Within one-shot HSE06 on r²SCAN+rVV10 orbitals and geometries, a vacuum-separated ZrO2 (111) slab containing 5 cation planes and constructed from the non-centrosymmetric orthorhombic structure (space group Pca2_1) (polar along c, each face carrying 2 H2O per 46 Å² surface cell) (remark: this method missed its lab check; it may have no barrier to the lower form; sensitive to the arrangement of H; only metastable; the k-mesh can miss a band edge) is found to have an IP (bulk VBM, P⁺ surface) of 7.27 eV and an IP (bulk VBM, P⁻ surface) of 8.55 eV.
Within HSE06 on r²SCAN+rVV10 geometries, a free-standing (001) film of 3 cation layers cut from polar orthorhombic (Pca21) Hf0.5Zr0.5O2 (polar axis c, Hf and Zr in alternate planes, bare) (remark: not checked against measurements; it may have no barrier to the lower form; only metastable; the k-mesh can miss a band edge) is found to have an ionisation energy of the positively polarised face of 5.40 eV, an ionisation energy at the polarisation's negative face of 7.98 eV, an electron affinity E_vac − EC on the side with positive bound polarization charge of 2.07 eV, an electron affinity of the negative polar surface of 4.64 eV and a theoretical band gap (counting any surface states) of 3.3 eV.
Within r²SCAN+rVV10, an isolated slab with 6 metal-atom layers built from bulk P21/c HfO2 in the (110) orientation (pristine surface) (remark: the same calculation in HSE06 missed its lab check; the k-mesh can miss a band edge) is found to have an IP (bulk VBM, average of both sides) of 6.17 eV.
Within one-shot HSE06 on r²SCAN+rVV10 orbitals and geometries, an isolated TiO2(100) slab of 8 cation layers cleaved from bulk anatase (I41/amd) (2×1 supercell, 2 H2O adsorbed on each surface per 72 Å² cell) (remark: not checked against measurements; sensitive to the arrangement of H; the k-mesh can miss a band edge) is found to have an ionization energy averaged over both surfaces of 7.79 eV.
an unsupported w-ZnO(11-20) film (P6_3mc, 10 cation layers) (29 Å² surface cell, 1 H2O added to each of the top and bottom faces) was studied in r²SCAN+rVV10 (remark: not checked against measurements; sensitive to the arrangement of H; the k-mesh can miss a band edge), where its ionization energy averaged over both surfaces equals 6.37 eV, its electron affinity averaged over both surfaces equals 4.88 eV and its theoretical band gap (counting any surface states) equals 1.5 eV.
a free-standing rock-salt (Fm-3m) AlN(110) slab with 10 cation layers (pristine surface) was studied in HSE06 on r²SCAN+rVV10 geometries (remark: this method missed its lab check; the k-mesh can miss a band edge), where its IP (bulk VBM, average of both sides) equals 5.81 eV.
Within one-shot HSE06 on r²SCAN+rVV10 orbitals and geometries, a freestanding (100)-oriented film of θ-phase Al2O3 (C2/m, 6 cation layers thick) (hkl for a 11.8 × 2.9 × 5.6 Å cell, 2×1 in-plane cell, +2 HCl per face per 33 Å²) (remark: this method missed its lab check; some molecules are loosely bound and turn easily; sensitive to the arrangement of H; the k-mesh can miss a band edge) is found to have an IP (bulk VBM, average of both sides) of 9.85 eV.